Computed values

HSE06 run on monoclinic HfO2 (P21/c), Cu on Hf's site, charge -2, 1 unpaired electron, Cu relaxed off the site finished: smallest eigenvalue of the on-site force-constant matrix of Cu = 4.4 eV/Å², on-site force constant of Cu along the intermediate principal axis = 14.5 eV/Å², on-site force constant of Cu along the stiffest direction = 19.4 eV/Å²
r2SCAN ΔSCF on r2SCAN+rVV10 geometries run on clean (111) surface of nickel, O atom (in ClMoO2; bonded to Mo, and to Ni of the surface; one of 2 alike) of the adsorbed product of the step MoO2Cl2 → MoO2Cl* + Cl*, at a coverage of 1.20/nm² (remark: not checked against measurements; the product may have lower forms) finished: BE(O 1s) + Φ(adsorbate-free surface) − BE(O 1s, O bonded to Mo in MoO2Cl2 gas) = -3.44 eV, O 1s BE shift, initial-state part (adsorbate-free surface WF added, reference: O bonded to Mo in gas-phase MoO2Cl2) = -0.49 eV, electronic relaxation part of the work-function-corrected oxygen 1s XPS shift vs. O attached to Mo in MoO2Cl2 vapour (Φ of the adsorbate-free surface added) = -2.95 eV